First-principles data

According to PET-MAD-S 1.6 (machine-learned potential), Ga2AsBi (I-42d) has a min. optical phonon freq. at Γ (imag. as negative) of 52.97 cm⁻¹.
According to r2SCAN meta-GGA, Bi₃O₄Br (P4/mmm) (remark: without LO-TO splitting) has a highest-frequency Γ mode without LO–TO splitting of 504 cm⁻¹.
At the SOGGA11 level, Zr₃ScN (Pm3̄m) shows a DOS within ~0.2 eV of EF of 0.976 states/eV per atom.
At the PET-MAD-S 1.6 (machine-learned potential) level, L12 Rh₃Zr (+3.6% biaxial strain in the (111) plane) shows a min. optical phonon freq. at Γ (imag. as negative) of 111.3 cm⁻¹.
According to r2SCAN+D4, CdZnP₄ (Pc) (+1.5% shear strain between [010] and [001]) has an ε∞ (isotropic average) of 8.950 and a static refractive index n(0) averaged over directions of 2.992.
According to TASK, PbZnSe2 (Pmn21) has a harmonic mean of the directional hole effective masses of 0.756 mₑ.
According to HSE06 hybrid DFT, SnGeSe₄ (C2) (-3% uniaxial strain along [100]) has a lattice parameter c of 10.09 Å, a ρ of 4.602 g cm⁻³, an avg. NN distance rNN of 2.393 Å, a minimum first-shell distance around Ge of 2.362 Å, a maximum first-shell bond length around germanium of 2.363 Å and a mean transverse normal strain of 0.691 %.
According to r2SCAN meta-GGA, ZnCd₂PbSe₄ (Pm) (-2.4% biaxial strain in the (001) plane) has an average volume per atom of 28 Å³/atom.
According to optPBE-vdW, ZrSSe (P2₁/m) (+1.5% biaxial strain in the (100) plane, other dimensions held) (remark: without LO-TO splitting) has a highest-frequency Γ mode without LO–TO splitting of 295 cm⁻¹.
According to DFT (PBEsol), Ti2CuPb (P4/mmm) has an elastic stiffness c13 of 103.4 GPa, an elastic stiffness c33 of 179.4 GPa, an elastic stiffness c44 of 90.77 GPa, an isotropic Poisson ratio (VRH) of 0.314, an aggregate compressional wave velocity VP of 4.569 km s⁻¹ and a polycrystalline transverse sound velocity of 2.379 km s⁻¹.
According to HSE06+BSE, MgZn2O3 (P63mc) has an index of refraction n at a wavelength of 589 nm accounting for electron-hole attraction of 2.071.
According to DFT-LDA, ZrHfCO (P4/mmm) has a DOS within ~0.2 eV of EF of 0.340 states/eV per atom, a mean Fermi velocity ⟨vF⟩ of 7.826 10⁵ m/s, a G_VRH of 142.6 GPa, a VRH Young's modulus of 361.5 GPa, an elastic stiffness c11 of 419.2 GPa and an elastic stiffness c12 of 249.8 GPa.
At the HSE06 hybrid DFT level, Zr2Ru3GeSi3 (Amm2) shows a DOS within ~0.2 eV of EF of 0.320 states/eV per atom.
At the SevenNet-0 (machine-learned potential) level, RuNi₂Co (I4/mmm) shows a heat of formation of 0.1 eV per atom.
According to r2SCAN+rVV10, TiAg₂BaF₈ (P2/m) (+1.5% biaxial strain in the (100) plane) has a ΔE vs. the undeformed cell of 2.007 meV per atom and a half-trace of the in-plane stress tensor (compression negative) of 1.355 GPa.
At the BEEF-vdW level, InCuAuZr (F4̄3m) (remark: without LO-TO splitting) shows a highest-frequency Γ mode without LO–TO splitting of 145 cm⁻¹.
According to DFT (PBEsol), InAuGe₂O₆ (R3) has a DOS within ~0.2 eV of EF of 0.296 states/eV per atom, a G_VRH of 67.75 GPa, a VRH Young's modulus of 178.1 GPa, an elastic stiffness c11 of 299.9 GPa, an elastic stiffness c12 of 153.2 GPa and an elastic stiffness c13 of 86.10 GPa.
At the r2SCAN meta-GGA level, AgCu₂Y₃ (P4/mmm) (on the lattice of Y3Au2Ag) shows a ρ(300 K) of 30 μΩ cm.
At the HSE06 hybrid DFT level, Bi₂AgNi (P3̄m1) shows an average volume per atom of 23 Å³/atom.
At the r2SCAN+D3(BJ)-ATM level, Sc₂S₃ (P2₁/m) shows a heat of formation of -2.2 eV per atom. In the lab, Sc2S3 (Fddd) shows a formation enthalpy of -1171.5 kJ/mol, or -2.4284 eV/atom (298 K).
According to HSE06 hybrid DFT, IrNaTe₂ (P6₃/mmc) has a calculated Eg^dir of 1.291 eV.
At the optB86b-vdW level, ZnAg₂Pt₂ (I4/mmm) shows a calculated band-gap energy of 0.0 eV.
According to DFT (PBEsol), MgIn2SnAs4 (I-42m) (at 1 GPa) has an average volume per atom of 27 Å³/atom.
At the PET-OMat-S (machine-learned potential) level, Mo2GaC MAX phase (P63/mmc) (+2% uniaxial strain along [1-100]) shows an average volume per atom of 14 Å³/atom.